DFT results

compound & case & functional & remark & most stable charge state [e] \\
\hline
an extra Bi atom in hydrogenated amorphous silicon carbonitride (SiCN:H) with 39% H & Fermi level at mid-gap & DD-PBE0 on r²SCAN geometries & not checked against measurements; the glass is a bond-switching model & 0.00 \\